Calculated properties

γ-InSe (R3m) with Sn on 3.12% of the In sites (5.3×10²⁰ cm⁻³), bulk layered crystal, periodic array of neutral dopants, site beside 3 Se and 1 In (in its layer's upper half, along z), at the undoped r2SCAN+rVV10 lattice, site symmetry m; r²SCAN+rVV10 (remark: not checked against measurements; another form is close in energy, and other methods may prefer it); mean NN distance dNN of Sn: 2.766 Å; minimum nearest-neighbor bond length d_min of Sn: 2.676 Å; maximum Sn–ligand bond length: 2.963 Å; Sn displacement from the substitutional site: 0.25 Å; spin magnetic moment per dopant atom: 0.99 μB; mean nearest-neighbour distance at the substitution site in the pristine host: 2.680 Å
α-Ga2O3 (R-3c) with Sn on 6.25% of the Ga sites (2.6×10²¹ cm⁻³), periodic array of neutral dopants, at the undoped r2SCAN lattice, site symmetry 3; DFT-r2SCAN (remark: not checked against measurements); mean NN distance dNN of Sn: 2.075 Å; minimum nearest-neighbor bond length d_min of Sn: 2.019 Å; maximum Sn–ligand bond length: 2.131 Å; Sn displacement from the substitutional site: 0.03 Å; mean nearest-neighbour distance at the substitution site in the pristine host: 1.999 Å